Simulation summary

Formula; System; Theory; Remark; Activation energy of non-dissociative desorption at 250 °C (Arrhenius) [eV]; Base-10 logarithm of the rate constant for desorption of the intact molecule in s⁻¹ at 150 °C; Base-10 logarithm of the rate constant for desorption of the intact molecule in s⁻¹ at 250 °C; Base-10 logarithm of the rate constant for desorption of the intact molecule in s⁻¹ at 350 °C; Base-10 logarithm of the rate constant for desorption of the intact molecule in s⁻¹ at 450 °C
amorphous SiO2 with 4.1 OH/nm²; 1-octanethiol adsorbed, 2.90 nm² supercell; transition-state theory on rev-vdW-DF2//r2SCAN+rVV10; "not checked against measurements; one patch of a glass that a learned potential made; the slab has a lower form"; 0.88; 7.9; 9.9; 11.3; 12.2